At the LDA level, HfZrSe$_{4}$ [#10] (remark: doubtful: it includes the strain energy of another functional's geometry) shows an energy relative to the composition-weighted average of ZrSe$_{2}$ and HfSe$_{2}$ in their R$\bar{3}$m forms of 0.396 meV per atom.